Computed values

According to r²SCAN, the Pb_Ga defect in ZnInGaO4 [R3m, #160] (ordered structure, +1 charge state) has a Pb-O bond length (4 nearest O atoms) of 2.09 Å, a Pb–O bond-stretching stiffness for each of the 4 O atoms closest to Pb of 11.5 eV/Å², a 5th shortest Pb–O interatomic distance of 2.10 Å and a bond-stretching force constant k between Pb and its 5th closest O atom of 11.3 eV/Å².